| formula | space group | system | method | remark | result | experiment |
|---|---|---|---|---|---|---|
| ZnSiP2 | No. 156 | (11-20) surface, thickness t = 7.6 Å | DFT-PBE | - | electron affinity 4.63 eV | - |
| rutile SnO2 | - | (001) surface, thickness t = 8.0 Å | DFT-PBEsol | - | mean distance to the nearest neighbour 2.009 Å; distance between the film's outermost nuclei 6.665 Å; shortest distance between two atoms 1.969 Å | - |
| SnIn6 | No. 12 | (110) surface, thickness t = 9.7 Å | revPBE | - | density of states within about 0.2 eV of the Fermi level 0.408 states/eV per atom | - |
| ferroelectric NbLiO3 | No. 161 | - | PW91 | - | theoretical smallest direct gap 3.570 eV | smallest direct gap 4.3 eV (single crystal, 298 K, direct transition) |
| wurtzite BN | - | +2.4% biaxial strain in the (0001) plane | DFT-PBE | - | lattice constant a 2.614 Å; lattice constant c 4.214 Å | unstrained BN (wurtzite, P63mc): a = 2.55, c = 4.213 Å (after annealing) |
| ZrHfO4 | No. 11 | - | DFT-PBE | doubtful: it includes the strain energy of another functional's geometry | formation energy -3.43 eV/atom | - |
| SnGeSeS | - | two-dimensional crystal | r²SCAN+rVV10 | - | ionization potential 4.89 eV | - |
| Ta3Ti2C5 | C2/m | neutral Ta vacancy (site 1 of 2), 30-atom cell, from the pure elements | optB88-vdW | doubtful: it includes the strain energy of another functional's geometry | formation energy 5.61 eV | - |
| Mg3P2 | No. 164 | - | vdW-DF-cx | - | theoretical smallest direct gap 2.005 eV | Mg3P2 (Ia-3): band gap 1.6 eV (approximate value) |
| ZrO2 | Pca21 | (100) surface, 10.5 Å film | PBE0@PBE | - | electron affinity 2.72 eV | ZrO2 (phase not stated): electron affinity 2.4 eV |
| WC-type WN | - | (11-20) surface, thickness t = 8.5 Å | DFT (r2SCAN) | doubtful: it includes the strain energy of another functional's geometry | surface energy 1.88 J/m2 | - |
| MgGe2O5 | No. 7 | N_O defect (site 2 of 10), 1 out of 20 | HSE06@PBE | - | theoretical widest gap near the Fermi level 2.787 eV; theoretical gap between filled and empty levels 2.787 eV; net spin moment of the cell 1 μB; largest spin moment on one atom 0.286 μB | - |